Simulation summary

| Formula | Space group | Method | Mean ε2 over 800–2500 nm (interband only, no Drude term) |
|---|---|---|---|
| RhMn4V5 | P4/mmm | DFT (r2SCAN) | 35 |
| ZrMoP | P-62m | DFT (r2SCAN) | 22 |